First-principles data

formula & functional & remark & result \\
\hline
CdCN2 (11-20) (R-3m)/CaNb2O4 (010) (Pbcm) & r2SCAN+rVV10 & - & work of separation 1.19 J/m²; shortest distance across 2.38 Å; interface dipole 0.90 eV \\
InAs (100) (F-43m)/MgGeAs2 (001) (I-42d) & r2SCAN+rVV10 & not checked against measurements & valence offset (film less substrate) 0.14 eV; conduction offset (film less substrate) -1.04 eV \\